Simulation summary

Q: What does rev-vdW-DF2 give for O adatom overlayer on Co(0001) (A = 0.85 nm²) (remark: not checked against measurements)?
A: The mean formation energy per adsorbate (1.2 per nm², against O2(g)) is -2.76 eV, the mean formation energy per adsorbate (4.7 per nm², against O2(g)) is -2.78 eV, the mean formation energy per adsorbate (7.1 per nm², against O2(g)) is -2.57 eV, the mean formation energy per adsorbate (9.4 per nm², against O2(g)) is -2.43 eV, the mean formation energy per adsorbate (11.8 per nm², against O2(g)) is -2.28 eV and the mean formation energy per adsorbate (14.1 per nm², against O2(g)) is -2.13 eV.